| Compound | Symmetry | System | Method | Result |
|---|---|---|---|---|
| cubic PdSe2 | Pa-3 | (110)-plane biaxial strain: +1.5%, cell clamped out of plane | PET-OMAD-S (machine-learned potential) | energy relative to the unstrained cell 5.076 meV/atom; mean in-plane stress, positive in tension 2.696 GPa |
| orthorhombic SiGe | Imm2 | - | PET-OMAD-S (machine-learned potential) | volume 22.4 Å³/atom |